First-principles data

Sr2SbCl (space group P3m1, trigonal) was studied in r2SCAN meta-GGA (remark: doubtful: it includes the strain energy of another functional's geometry), where its E_f equals -1.78 eV atom⁻¹.
Within vdW-DF-cx, K2PdAgF6 (space group Fm-3m) is found to have an E_f of -2.13 eV atom⁻¹.
MgZn5Te6 (space group R3, rhombohedral) was studied in SevenNet-0 (machine-learned potential), where its E_f equals -0.56 eV atom⁻¹.
Within r2SCAN meta-GGA, ordered GeSe0.75S0.25 (space group Cmc21, orthorhombic) (remark: doubtful: it includes the strain energy of another functional's geometry) is found to have an E_f of -0.20 eV atom⁻¹.
Sb2Si2O7 (space group Fd-3m, cubic) was studied in RPBE (remark: doubtful: it includes the strain energy of another functional's geometry), where its E_f equals -1.59 eV atom⁻¹.
NiAuIn2 (space group C2/m, monoclinic) was studied in DFT (PBE) (remark: doubtful: it includes the strain energy of another functional's geometry), where its E_f equals -0.13 eV atom⁻¹.
ScAlO3 (space group I4/mcm, tetragonal) was studied in SevenNet-l3i5 (machine-learned potential), where its E_f equals -3.07 eV atom⁻¹.
CsSnClI2 (space group Pmmm, orthorhombic) was studied in DFT (PBEsol), where its E_f equals -1.21 eV atom⁻¹.
Fe3PdPt3Ni5 (space group Pmmm, orthorhombic) was studied in DFT (PBEsol), where its E_f equals -0.10 eV atom⁻¹.
ErFe6Co6B6 (space group R-3m, rhombohedral) was studied in DFT (PBE), where its E_f equals -0.29 eV atom⁻¹.
Within PET-OMAD-S (machine-learned potential), GaAlB2N4 (space group R3m) is found to have an E_f of -0.84 eV atom⁻¹.
Within PET-OMat-S (machine-learned potential), VReIr6 (space group P-6m2, hexagonal) is found to have an E_f of -0.36 eV atom⁻¹.
Within rVV10, ordered Sn0.5Ge0.5Se (space group P4mm, tetragonal) is found to have an E_f of -0.18 eV atom⁻¹.
ZrIr2 (space group Fd-3m) was studied in PET-OMat-S (machine-learned potential), where its E_f equals -0.70 eV atom⁻¹.
Within PET-MAD-S 1.6 (machine-learned potential), NaLiCl2 (space group P4/mmm) is found to have an E_f of -2.06 eV atom⁻¹.
WMoNbO9 (space group P4mm) was studied in DFT (PBE) (remark: doubtful: it includes the strain energy of another functional's geometry), where its E_f equals -2.01 eV atom⁻¹.